DFT results

With r²SCAN, we obtain for beta-WB in Cmcm (at 20 GPa) a density of states within about 0.2 eV of the Fermi level of 0.350 states/eV per atom and a mean Fermi velocity of 7.424 10⁵ m/s. Calculations on Ag₂Li₃F₅ in I4/mmm with r²SCAN (remark: doubtful) yield a density of states within about 0.2 eV of the Fermi level of 0.162 states/eV per atom. With PBE+D3(BJ), we obtain for ZrPt₂Se₆ in P3̄m1 a density of states within about 0.2 eV of the Fermi level of 0.155 states/eV per atom. Calculations on CuAl₃ in C2/m (+2.4% axial strain in the [100] direction) with LDA yield a density of states within about 0.2 eV of the Fermi level of 0.353 states/eV per atom. Calculations on TiVO₄ in Cmmm with r²SCAN yield a density of states within about 0.2 eV of the Fermi level of 0.446 states/eV per atom, a spin polarisation near the Fermi level of 100 % and a largest spin moment on one atom of 1.015 μB. Calculations on MnPtNi6 in P4/mmm (at 20 GPa) with rSCAN yield a density of states within about 0.2 eV of the Fermi level of 1.003 states/eV per atom, a spin polarisation near the Fermi level of -64.78 % and a largest spin moment on one atom of 3.521 μB. With LDA, we obtain for Pd₂SeTe in P6̄m2 a density of states within about 0.2 eV of the Fermi level of 0.550 states/eV per atom. Calculations on Cd3Mg in R-3m with LAK yield a density of states within about 0.2 eV of the Fermi level of 0.347 states/eV per atom and a mean Fermi velocity of 11.14 10⁵ m/s. With LDA+SOC, we obtain for Ca₇La in P6̄m2 (under biaxial strain of -1% in the (0001) plane) a density of states within about 0.2 eV of the Fermi level of 1.587 states/eV per atom. With r²SCAN, we obtain for a sheet of TiTaS2Te2 (+2% biaxial strain in its plane) a density of states within about 0.2 eV of the Fermi level of 0.551 states/eV per atom. With rSCAN, we obtain for Li₂AgNbO₄ in P6̄m2 (under an applied pressure of 4 GPa) a density of states within about 0.2 eV of the Fermi level of 0.178 states/eV per atom. With r²SCAN, we obtain for Ge₃C in R3m a density of states within about 0.2 eV of the Fermi level of 0.120 states/eV per atom. Calculations on Ta₂Nb₂C₂TeS in Pmm2 with SCAN yield a density of states within about 0.2 eV of the Fermi level of 0.342 states/eV per atom. With LDA, we obtain for Ge6O in P-31m a density of states within about 0.2 eV of the Fermi level of 0.501 states/eV per atom. Calculations on ScZn₂Ge₂ in I4/mmm with GGA-PBEsol yield a density of states within about 0.2 eV of the Fermi level of 0.327 states/eV per atom. Calculations on PbSi3C3Sn in P3m1 (on the lattice of GeSi3C3Sn) with GGA-PBE yield a density of states within about 0.2 eV of the Fermi level of 0.335 states/eV per atom. Calculations on CaTaO₃ in Pm3̄m (+1.5% axial strain in the [110] direction) with LAK yield a density of states within about 0.2 eV of the Fermi level of 0.233 states/eV per atom. Calculations on NiAs-type CrSb in P6₃/mmc with GGA-PBE yield a density of states within about 0.2 eV of the Fermi level of 0.560 states/eV per atom, a mean Fermi velocity of 4.642 10⁵ m/s, a spin polarisation near the Fermi level of 24.63 % and a largest spin moment on one atom of 2.644 μB. Experimentally, it has an ordered moment of 2.7 μB (for Cr, 298 K, neutron diffraction). Calculations on MoCrSi₂ in P2₁ with RPBE yield a density of states within about 0.2 eV of the Fermi level of 0.928 states/eV per atom. With GGA-PBEsol, we obtain for Ti₃Zn in Pmm2 a density of states within about 0.2 eV of the Fermi level of 1.036 states/eV per atom and a mean Fermi velocity of 1.521 10⁵ m/s. With RPBE, we obtain for PtGe in F4̄3m a density of states within about 0.2 eV of the Fermi level of 0.451 states/eV per atom and a mean Fermi velocity of 8.928 10⁵ m/s. With WC, we obtain for InFeNP in Pmm2 (under biaxial strain of +1.5% in the (001) plane) a density of states within about 0.2 eV of the Fermi level of 0.551 states/eV per atom and a mean Fermi velocity of 3.608 10⁵ m/s. Calculations on VAl in P6̄m2 ((0001) plane strained biaxially by +4.5%, remaining dimensions unchanged) with r²SCAN yield a density of states within about 0.2 eV of the Fermi level of 0.629 states/eV per atom and a mean Fermi velocity of 3.768 10⁵ m/s. With AM05, we obtain for AgPd in P3m1 ((112̄0) plane strained biaxially by +2.4%, remaining dimensions unchanged) a density of states within about 0.2 eV of the Fermi level of 0.741 states/eV per atom, a mean Fermi velocity of 4.275 10⁵ m/s, an energy relative to the unstrained cell of 18.00 meV/atom and a mean in-plane stress, positive in tension of 6.908 GPa.